Simulation summary

Crystal	Space group	System	Functional	Remark	Result
alpha-aluminium fluoride	R3̄c, no. 167	As_F defect	hybrid DFT (HSE06)	-	minimum As–F interatomic distance in charge state +1 2.32 Å; magnitude of the As displacement from its lattice site for defect charge +1 1.22 Å; minimum As–Al interatomic distance in charge state 0 2.37 Å; magnitude of the As displacement from its lattice site for defect charge 0 1.03 Å; minimum As–Al interatomic distance in charge state -1 2.29 Å; magnitude of the As displacement from its lattice site for defect charge -1 0.96 Å
rutile magnesium fluoride	-	As_Mg defect	DFT (r2SCAN)	this charge state isn't settled	minimum As–F interatomic distance in charge state +3 1.74 Å; magnitude of the As displacement from its lattice site for defect charge +3 0.00 Å